| compound | space group | system | theory | remark | result |
|---|---|---|---|---|---|
| rutile SnO2 | P4_2/mnm | Hg_Sn defect, charge +1, spin 1/2, about C2h symmetry, nucleus: Sn with 6 O at 2.03 to 2.09 Å, 2.03 Å from the atom with the most spin, mean of 2 alike | DFT-HSE06 | - | net spin on the atom (in its Voronoi cell) -0.002 electrons; net s spin on the atom (in its PAW sphere) -0.004 electrons; net p spin on the atom (in its PAW sphere) -0.002 electrons; net d spin on the atom (in its PAW sphere) 0.002 electrons |
| monoclinic HfO2 | - | Hg_Hf defect, charge -3, spin 1/2, about C1 symmetry, nucleus: Hg with 6 O at 2.28 to 2.59 Å, part of the defect and with the most spin | r²SCAN on HSE06 geometries | this charge is never the stable one | net spin on the atom (in its Voronoi cell) 0.434 electrons |
| zinc-blende InP | F-43m | O on P's site next to O on P's site, charge +1, spin 1/2, about Cs symmetry, nucleus: P with 4 In at 2.55 to 2.62 Å, 2.62 Å from the atom with the most spin, mean of 2 alike | PBEsol on HSE06 geometries | this charge is never the stable one | net spin on the atom (in its Voronoi cell) 0.101 electrons |
| cubic GaAs | - | vanadium-for-Ga substitution, charge 0, spin 1, about Td symmetry, nucleus: V with 4 As at 2.47 Å, part of the defect and with the most spin | r²SCAN on HSE06 geometries | - | net spin on the atom (in its Voronoi cell) 2.144 electrons |
| m-ZrO2 | - | Ru_Zr defect, charge -3, spin 1/2, about C1 symmetry, nucleus: Ru with 4 O at 1.98 to 2.13 Å and 2 Zr at 2.68 to 2.79 Å, part of the defect and with the most spin | DD-PBE0 on HSE06 geometries | this charge is never the stable one | net spin on the atom (in its Voronoi cell) 0.920 electrons |
| diamond cubic Si | Fd-3m | Se on Si's site next to interstitial H, charge 0, spin 1/2, about C3v symmetry, nucleus: Si with 4 Si at 2.35 to 2.36 Å, 3.86 Å from the atom with the most spin, mean of 3 alike | r²SCAN on HSE06 geometries | the cell is far too small for this state | net spin on the atom (in its Voronoi cell) 0.010 electrons |
| A-type La2O3 | - | Sr_La–N_O complex, charge +3, spin 1/2, on the O site with 4 La at a mean 2.39 Å, about C1 symmetry, nucleus: La with 6 O at 2.36 to 2.60 Å and 1 N at 2.68 Å, 2.68 Å from the atom with the most spin, mean of 2 alike | r²SCAN on HSE06 geometries | - | net spin on the atom (in its Voronoi cell) 0.002 electrons |
| 3C-GaP | - | Va_P–Te_P complex, charge +1, spin 1/2, about C1 symmetry, nucleus: P with 4 Ga at 2.35 to 2.43 Å, 5.78 Å from the atom with the most spin | r²SCAN on HSE06 geometries | this charge is never the stable one | net spin on the atom (in its Voronoi cell) 0.028 electrons |
| 3C-SiC | - | Zn_Si defect, 3C polytype, charge +1, spin 3/2, about Td symmetry, nucleus: Si with 4 C at 1.88 to 1.89 Å, 3.46 Å from the atom with the most spin, mean of 12 alike | DD-PBE0 on HSE06 geometries | - | net spin on the atom (in its Voronoi cell) -0.001 electrons |
| diamond-cubic Ge | Fd-3m | Va_Ge–C_Ge complex, at the measured lattice, charge -1, spin 1/2, about Cs symmetry, nucleus: Ge with 1 C at 1.99 Å and 3 Ge at 2.48 to 2.51 Å, 1.99 Å from the atom with the most spin, mean of 3 alike | DFT-HSE06 | sensitive to the k-mesh | net spin on the atom (in its Voronoi cell) -0.012 electrons; net s spin on the atom (in its PAW sphere) -0.004 electrons; net p spin on the atom (in its PAW sphere) -0.019 electrons; net d spin on the atom (in its PAW sphere) 0.010 electrons |
| wurtzite GaN | P63mc | Fe on Ga's site next to P on N's site, charge 0, spin 5/2, about C3v symmetry, nucleus: P with 3 Ga at 2.22 Å and 1 Fe at 2.25 Å, part of the defect, 2.25 Å from the atom with the most spin | r²SCAN on HSE06 geometries | - | net spin on the atom (in its Voronoi cell) 0.201 electrons |
| HfZrO4 | Pc | H_i–Al_Hf complex, polar orthorhombic phase, Hf and Zr in alternate (001) planes, charge -1, spin 1/2, about C1 symmetry, nucleus: Zr with 7 O at 2.07 to 2.25 Å, 3.54 Å from the atom with the most spin | PBEsol on HSE06 geometries | this charge is never the stable one | net spin on the atom (in its Voronoi cell) 0.042 electrons |
| zincite (ZnO) | - | Pd_Zn defect, charge +1, spin 3/2, about C3v symmetry, nucleus: Pd with 4 O at 2.03 to 2.06 Å, part of the defect and with the most spin | PBEsol on HSE06 geometries | - | net spin on the atom (in its Voronoi cell) 1.508 electrons |
| β-Ga2O3 | C2/m | Hf on Ga's site next to Zn on Ga's site, charge +1, spin 1/2, on the Ga site with 4 O at a mean 1.84 Å and the Ga site with 6 O at a mean 2.00 Å, about C1 symmetry, nucleus: Ga with 6 O at 1.92 to 2.06 Å, 2.02 Å from the atom with the most spin | PBEsol on HSE06 geometries | - | net spin on the atom (in its Voronoi cell) -0.004 electrons |
| cubic Y2O3 | Ia-3 | F on O's site next to Ge on Y's site, charge -1, spin 1/2, on the Y site with 6 O at a mean 2.28 Å, about C1 symmetry, nucleus: F with 3 Y at 2.20 to 2.38 Å, part of the defect, 2.93 Å from the atom with the most spin | r²SCAN on HSE06 geometries | - | net spin on the atom (in its Voronoi cell) 0.002 electrons |
| wurtzite AlN | P63mc | Li on Al's site next to S on N's site, charge +1, spin 1, about Cs symmetry, nucleus: S with 3 Al at 2.22 to 2.25 Å and 1 Li at 2.27 Å, part of the defect, 3.03 Å from the atom with the most spin | r²SCAN on HSE06 geometries | - | net spin on the atom (in its Voronoi cell) 0.129 electrons |
| rutile GeO2 | P4_2/mnm | W_Ge defect, charge +1, spin 1/2, about D2h symmetry, nucleus: Ge with 6 O at 1.85 to 1.92 Å, 2.95 Å from the atom with the most spin, mean of 2 alike | r²SCAN on HSE06 geometries | - | net spin on the atom (in its Voronoi cell) 0.024 electrons |
| rutile (TiO2) | - | Ru_Ti defect, charge 0, spin 1, about D2h symmetry, nucleus: Ti with 6 O at 1.91 to 1.99 Å, 3.59 Å from the atom with the most spin, mean of 4 alike | PBEsol on HSE06 geometries | - | net spin on the atom (in its Voronoi cell) 0.018 electrons |
| diamond (C) | - | Ge_C–Be_C complex, charge -1, spin 1/2, about C3v symmetry, nucleus: C with 4 C at 1.54 to 1.56 Å, 4.22 Å from the atom with the most spin, mean of 3 alike | r²SCAN on HSE06 geometries | - | net spin on the atom (in its Voronoi cell) 0.004 electrons |